{"compound": "AlBN2", "space_group": "Pmc21", "method": "r²SCAN", "enthalpy of formation [eV atom⁻¹]": -1.21}
{"compound": "AlYSi", "space_group": "#63", "system": "(1 1 0)-oriented surface, 7.4 Å thick film", "method": "WC", "WF [eV]": 3.62}